With GGA-PBEsol, we obtain for lithium diffusion in bulk face-centered cubic rhodium (remark: the same calculation in r2SCAN missed its lab check) an energy of the substitutional Li above the most stable state of Li there of 0.00 eV, an energy of the pair of substitutional Li and a vacancy on Rh sites above the most stable state of Li there of 2.03 eV and an energy of the Li interstitial or interstitialcy above the most stable state of Li there of 3.23 eV.